## monoclinic B18K5RbSi6(13-1) slab (Cm)
r2SCAN results
remark: may be polar
surface energy σ: 1.43 J/m2

## tetragonal VRhGa2 intermetallic (P4/mmm)
r2SCAN results
maximum local moment m_max: 1.16 μB
magnetization: 0.00 T
modulus of the electron spin polarization P(EF): 0.00 %
energy change from FM to the most stable non-FM ordering: -10 meV per magnetic atom

## orthorhombic vanadium nickel silicide (VNiSi) (Pnma)
r2SCAN results
atomic volume: 12.2 Å³/atom

## cubic Ag3B7ClO13 (F-43c), transition: Néel
r²SCAN linear response results
paramagnetic Curie temperature θp from linear-response theory: -75 K

## orthorhombic F2OPt (Pbcn)
r²SCAN+rVV10 results
density ρ: 8.50 g/cc
E_compound − E_competing phases: 40 meV/atom
energy of cohesion: 3.81 eV per atom

## orthorhombic AlGaInMnTi4 (Pmmm)
r2SCAN results
E_compound − E_competing phases: 72 meV/atom
total density of states (TDOS) at EF: 0.65 per eV per atom

## trigonal Fe3Co2Rh intermetallic (P-3m1)
r²SCAN+rVV10 results
maximum local moment m_max: 3.20 μB
magnetization: 2.26 T
modulus of the electron spin polarization P(EF): 46 %
energy change from FM to the most stable non-FM ordering: 157 meV per magnetic atom

## orthorhombic iron tin arsenide (FeSnAs) (Fmmm)
r²SCAN+rVV10 results
atomic volume: 17.6 Å³/atom